Simulation summary

- bare C54-TiSi2(001) versus amorphous HfO2 with 6.7 OH per nm², initial uptake of tetrakis(dimethylamido)hafnium after the inhibitor (dimethylamino)trimethylsilane (100 Pa; a layer with a one-molecule gap in each cell wherever it stays), precursor at 10 Pa: transition-state theory on r²SCAN+rVV10 (no better than guessing on published processes) (remark: this method missed its lab check on sticking probabilities; first steps on ideal surfaces, not a film's selectivity; one patch of a glass that a learned potential made; the slab has a lower form; this approach missed its lab check on selectivity; uptake on HfO2 is rough; uptake on TiSi2(001) is rough) log₁₀(r(TiSi2(001))/r(HfO2)), T = 150 °C 0.0, log₁₀(r(TiSi2(001))/r(HfO2)), T = 250 °C 0.0